First-principles data

K2Tl3Br5 (C2/m); r²SCAN+rVV10; mean electron effective mass: 1.00 m_e
triclinic C11H9Cl2NO6 (P-1, #2); r²SCAN+rVV10; mean electron effective mass: 32.00 m_e
tetragonal ordered RbI0.25Cl0.75 (I4/mmm, #139); r²SCAN+rVV10; mean electron effective mass: 0.41 m_e
tetragonal BaCuBr4 (I-4m2, #119); r²SCAN+rVV10; mean electron effective mass: 6.80 m_e
tetragonal NaTlMgF6 (P42nm, #102); r2SCAN; mean electron effective mass: 0.75 m_e
orthorhombic ordered Sn0.5Ge0.5S (Pmc21, #26); r²SCAN+rVV10; mean electron effective mass: 0.40 m_e
GdBiSe3 (R3m); r²SCAN+rVV10; mean electron effective mass: 0.44 m_e
tetragonal Ca2Al(SO4)2ClF2·4H2O (I4/m, #87); r2SCAN; mean electron effective mass: 0.52 m_e